First-principles data

hydroxylated α-cristobalite SiO2(101) with 4.9 single silanols per nm², reaction O-H* + SiMe3Cl + NMe3 → O-SiMe3* + NMe3·HCl (first ligand exchange), surface cell area 1.63 nm² | ωB97M-V//r²SCAN+rVV10 (remark: not checked against measurements) | co-adsorption energy of both molecules before reaction (negative if bound): -1.44 eV | reaction energy (from the separated reactants to the separated products): -0.91 eV | reaction energy (from the separated reactants to the separated products, at the best site found): -0.99 eV | reaction energy (from the separated reactants to the adsorbed products, before desorption): -1.41 eV | desorption energy of the gaseous product: 0.49 eV